First-principles data

compound; symmetry; case; functional; remark; result
Mg2Hg2ZnTe5; Cm; -; WC; -; hole effective mass m_h* harmonically averaged over directions 0.164 m_e
ordered W0.5Mo0.5Te2; Pmma; -; vdW-DF2; -; hole effective mass m_h* harmonically averaged over directions 1.438 m_e
LaYSc2O6; Cm; -; PBEsol; doubtful; hole effective mass m_h* harmonically averaged over directions 2.132 m_e
2H-SnS2; -; atomically thin sheet, thickness 1 layer; LDA; -; hole effective mass m_h* harmonically averaged over directions 0.443 m_e
MgCd7S4Te2Se2; Pm; -; PW91; -; hole effective mass m_h* harmonically averaged over directions 0.250 m_e
Zn5SSe2Te2; Cm; -; LDA; doubtful; hole effective mass m_h* harmonically averaged over directions 0.174 m_e
AlIn2Ga5As8; I-4m2; -; r2SCAN+D3(BJ)-ATM; -; "hole effective mass m_h* harmonically averaged over directions 0.124 m_e; mixing enthalpy with respect to P-43m InGa3As4 and P-43m Al3InAs4 1.098 meV atom⁻¹"
YScNb2O8; P2; -; r2SCAN+D3(BJ)-ATM; doubtful; hole effective mass m_h* harmonically averaged over directions 1.878 m_e
BAs; P6_3/mmc; atomically thin sheet, thickness 1 layer; rev-vdW-DF2; -; hole effective mass m_h* harmonically averaged over directions 0.157 m_e
CsO; Immm; -; PBEsol; -; hole effective mass m_h* harmonically averaged over directions 1.509 m_e
In4AlP2As3; I-4m2; -; PBE+D3; -; hole effective mass m_h* harmonically averaged over directions 0.090 m_e
zinc-blende BeTe; -; -; GLLB-SC; -; hole effective mass m_h* harmonically averaged over directions 0.295 m_e